Calculated properties

## Mn5Pt4Au (P4/mmm), in the ferromagnetic phase
HSE06 results
calculated bandgap: 0.0 eV

## PdCuSb4 (P4/mmm)
r2SCAN results
calculated bandgap: 0.0 eV

## Pt3SnSb2 (Cmcm)
HSE06 results
calculated bandgap: 0.0 eV

## Ti3Ag3Ir2 (R-3m)
BLYP results
calculated bandgap: 0.0 eV